DFT results

At the CCSD(T)//ωB97X-D3(BJ) level, the gas-phase ion-pair formation e⁻ + SiMe3(OEt) → SiMe3⁺ + OEt⁻ + e⁻ (remark: not checked against measurements) shows a thermodynamic threshold energy at 0 K of 9.71 eV.